DFT results

When Mg7In4 in P-6m2 is calculated with phonons alone in r2SCAN, at 300 K, the r2SCAN electron mean free path at 300 K, including any spin-orbit correction is 11.0 nm and the r2SCAN electron-phonon resistivity at 300 K, SOC-corrected where applicable is 16.69 uOhm cm.
We ran the Boltzmann equation for a metal (on r2SCAN's electron-phonon coupling, with PBEsol's spin-orbit correction) on CaTaB4 in P6/mmm and found that its r2SCAN electron mean free path at 300 K, including any spin-orbit correction is 8.1 nm, its intrinsic (phonon-limited) resistivity ρ at 300 K is 18.91 uOhm cm, its electrical resistivity of a square nanowire 8 nm wide at 300 K (r2SCAN, with any SOC correction) is 27.4 uOhm cm, its electron transport relaxation time τ_tr at 300 K (Drude model, r2SCAN, incl. any SOC correction) is 12.6 fs, its maximum-to-minimum directional resistivity ratio from r2SCAN with any spin-orbit coupling correction is 2.22 and its electrical resistivity due to phonon scattering at 300 K in the direction of highest conductivity (r²SCAN plus any spin-orbit coupling correction) is 15.45 uOhm cm.
When ScHfN2 in P4/mmm is calculated with the Boltzmann equation for a metal (on r2SCAN's electron-phonon coupling, with PBEsol's spin-orbit correction), the r2SCAN electron mean free path at 300 K, including any spin-orbit correction is 11.0 nm, the intrinsic (phonon-limited) resistivity ρ at 300 K is 10.22 uOhm cm, the electrical resistivity of a square nanowire 8 nm wide at 300 K (r2SCAN, with any SOC correction) is 19.1 uOhm cm, the electron transport relaxation time τ_tr at 300 K (Drude model, r2SCAN, incl. any SOC correction) is 10.3 fs, the maximum-to-minimum directional resistivity ratio from r2SCAN with any spin-orbit coupling correction is 1.09 and the electrical resistivity due to phonon scattering at 300 K in the direction of highest conductivity (r²SCAN plus any spin-orbit coupling correction) is 9.68 uOhm cm.
When WMo in Cmmm is calculated with the Boltzmann equation for a metal (on r2SCAN's electron-phonon coupling, with PBEsol's spin-orbit correction), the r2SCAN electron mean free path at 300 K, including any spin-orbit correction is 15.6 nm, the r2SCAN electron-phonon resistivity at 300 K, SOC-corrected where applicable is 5.70 uOhm cm, the electrical resistivity of a square nanowire 8 nm wide at 300 K (r2SCAN, with any SOC correction) is 15.3 uOhm cm, the electron transport relaxation time τ_tr at 300 K (Drude model, r2SCAN, incl. any SOC correction) is 14.9 fs, the ratio of the largest to the smallest principal resistivity is 1.01 and the phonon-limited electrical resistivity at 300 K in the lowest-resistivity direction is 5.68 uOhm cm.
We ran the Boltzmann equation for a metal (on r2SCAN's electron-phonon coupling, with PBEsol's spin-orbit correction) on Hf3ZrN4 in P63/mmc and found that its r2SCAN electron mean free path at 300 K, including any spin-orbit correction is 4.8 nm, its r2SCAN electron-phonon resistivity at 300 K, SOC-corrected where applicable is 47.21 uOhm cm, its electrical resistivity of a square nanowire 8 nm wide at 300 K (r2SCAN, with any SOC correction) is 46.1 uOhm cm, its electron transport relaxation time τ_tr at 300 K (Drude model, r2SCAN, incl. any SOC correction) is 6.7 fs, its ratio of the largest to the smallest principal resistivity is 1.85 and its phonon-limited electrical resistivity at 300 K in the lowest-resistivity direction is 32.73 uOhm cm.
We ran the Boltzmann equation for a metal (on r2SCAN's electron-phonon coupling, with PBEsol's spin-orbit correction) on NbW7 in P4/mmm and found that its r2SCAN electron mean free path at 300 K, including any spin-orbit correction is 24.3 nm, its r2SCAN electron-phonon resistivity at 300 K, SOC-corrected where applicable is 6.44 uOhm cm, its electrical resistivity of a square nanowire 8 nm wide at 300 K (r2SCAN, with any SOC correction) is 24.0 uOhm cm, its electron transport relaxation time τ_tr at 300 K (Drude model, r2SCAN, incl. any SOC correction) is 22.8 fs, its maximum-to-minimum directional resistivity ratio from r2SCAN with any spin-orbit coupling correction is 1.00 and its electrical resistivity due to phonon scattering at 300 K in the direction of highest conductivity (r²SCAN plus any spin-orbit coupling correction) is 6.44 uOhm cm.
We ran phonons alone in r2SCAN, at 300 K on Na2Ca2N in P-3m1 and found that its r2SCAN electron mean free path at 300 K, including any spin-orbit correction is 37.2 nm and its r2SCAN electron-phonon resistivity at 300 K, SOC-corrected where applicable is 6.04 uOhm cm.